DFT results

compound, space group, system, functional, remark, result
IrHg3O6, "R-3c, rhombohedral", -, r2SCAN meta-GGA, -, enthalpy of formation -0.46 eV per atom
Co3AsP, "P1, triclinic", -, r2SCAN+rVV10, -, atomic volume 12.1 Å³ per atom
Ni2Zn2O5, "Cm, monoclinic", -, r2SCAN+U, -, mass density 6.15 g/cm^3; signed distance to the hull of all other phases (positive above) 50 meV atom⁻¹; N(EF) 0.14 per eV per atom
Na4YTi3Se8, R-3m, -, r2SCAN meta-GGA, -, calculated band gap 0.28 eV
MnMoSb2, "P-3m1, trigonal", -, r2SCAN+rVV10, -, net magnetic moment μ 0.47 μB/atom
In3La2N5, "Cmc2_1, orthorhombic", -, r2SCAN meta-GGA, -, enthalpy of formation -0.65 eV per atom
MgSO3·5H2O, P1, -, r2SCANh, -, calculated Eg (direct) 6.38 eV; mass density 1.94 g/cm^3; signed distance to the hull of all other phases (positive above) 37 meV atom⁻¹
RhBa3Se5, "P4/mbm, tetragonal", -, r2SCAN meta-GGA, -, atomic volume 30.0 Å³ per atom
Lu5Cu3O12, Pc, (101) surface, r2SCAN+U, -, surface formation energy 0.99 J/m²
Al3O3N, R-3m, -, HSE06 hybrid DFT, -, calculated Eg (direct) 5.86 eV
FeAs3, "Im-3, cubic", -, r2SCAN meta-GGA, -, mass density 6.49 g/cm^3; signed distance to the hull of all other phases (positive above) 17 meV atom⁻¹; atomization energy per atom 3.40 eV per atom; N(EF) 0.11 per eV per atom
Pt3TiSb5, "P2_1/c, monoclinic", -, r2SCAN+rVV10, -, enthalpy of formation -0.56 eV per atom
CrFe3O8(010) surface, "Cmmm, orthorhombic", -, r2SCAN meta-GGA, -, surface formation energy 0.31 J/m²
FeZrO4, P2/c, -, r2SCAN+U, -, enthalpy of formation -2.51 eV per atom
Cr2SmSi2, "I4/mmm, tetragonal", "double counting: fixed, bands: r2scan, kelvin: 600", "r2SCAN+DMFT at 600 K with a fixed double counting, paramagnetic", 4f levels left out; 4f moments left out, "DMFT spectral gap in the paramagnetic state 0.0 eV; maximum persistent local moment μ_loc (one Cartesian component, paramagnetic DMFT) 0.97 μB; maximum root-mean-square z component of the instantaneous local moment in DMFT 2.19 μB"
PbNaCs4NS3, "P1, triclinic", -, r2SCAN meta-GGA, -, enthalpy of formation -0.98 eV per atom
Ni2Zr5Th, "Amm2, orthorhombic", -, r2SCAN meta-GGA, -, modulus of rigidity (G) 30 GPa; modulus of elasticity 83 GPa
HfAg2SiO5, "I4/mmm, tetragonal", -, r2SCAN meta-GGA, -, net magnetic moment μ 0.00 μB/atom
Cu2O3, "C2/c, monoclinic", -, r2SCAN+U, -, bulk elastic modulus 125 GPa
NiTi2N3, C2/m, -, r2SCAN meta-GGA, -, enthalpy of formation -1.22 eV per atom
RhMn2Si, "I-4m2, tetragonal", -, r2SCAN meta-GGA, -, largest atom-resolved magnetic moment 3.55 μB; magnetic polarization J 0.00 T; absolute spin polarisation at the Fermi level 0.00 %; magnetic energy difference ΔE = E_other − EFM (lowest-energy other order) -248 meV per magnetic atom
Sr2SbF, "P2_1/c, monoclinic", -, r2SCAN meta-GGA, -, net magnetic moment μ 0.00 μB/atom
Zr5Se4, "I4/m, tetragonal", -, r2SCAN meta-GGA, -, atomic volume 22.2 Å³ per atom
Fe8GaGe, P4/m, -, r2SCAN meta-GGA, -, atomic volume 12.2 Å³ per atom
In5Si2, "P4/mmm, tetragonal", -, r2SCAN meta-GGA, -, mass density 5.31 g/cm^3; signed distance to the hull of all other phases (positive above) 204 meV atom⁻¹; atomization energy per atom 2.84 eV per atom; N(EF) 0.42 per eV per atom
RhSc3B2, "Pbcm, orthorhombic", -, r2SCAN meta-GGA, -, enthalpy of formation -0.76 eV per atom
Co2CuSe3, "P-3m1, trigonal", -, r2SCAN meta-GGA, -, net magnetic moment μ 0.00 μB/atom
Mo2ZrO5, "P-1, triclinic", -, r2SCAN meta-GGA, -, enthalpy of formation -2.50 eV per atom
Cu4Ti3Ca3, "Cmmm, orthorhombic", -, r2SCAN meta-GGA, -, enthalpy of formation -0.06 eV per atom
Ni2Th, "Cmmm, orthorhombic", no spin, r2SCAN meta-GGA, -, enthalpy of formation -0.37 eV per atom
L12 Fe3Ge(211) surface, -, -, r2SCAN meta-GGA, -, surface formation energy 1.99 J/m²
Sr2ON2, "I4_1/amd, tetragonal", -, r2SCAN meta-GGA, -, enthalpy of formation -1.54 eV per atom